Q: What does PBEsol+DMFT give for RhCo6Pt [P4/mmm] (-1.5% biaxial strain in the (100) plane)?
A: The largest lasting moment of a d shell in the paramagnet is 0.818 μB, the largest instantaneous moment of a d shell is 1.652 μB and the mass enhancement of the quasiparticles is 2.182.

Task: estimate the r²SCAN result for Ga4P3As [R3m] (remark: without LO-TO splitting).
Answer: top optical phonon 382 cm-1

Q: What does BLYP give for MnRh2Al4 [P4/mmm] (at the lattice parameters of MnRh2Cd4)?
A: The net moment is 0.00 μB/atom.

Q: What does PBEsol give for Fe2NiAlC [P4/mmm]?
A: The lowest optical phonon at the zone centre (negative if imaginary) is 140.8 cm⁻¹.